Computed values

- Mg₆SeS₅ in C2/m: r²SCAN electron-phonon contribution to the band gap temperature coefficient at room temperature (fixed lattice) -0.38 meV/K, electron-phonon zero-point renormalization of the band gap (fixed lattice) -188 meV, fixed-lattice el-ph ΔE_g(300 K) including ZPR -247 meV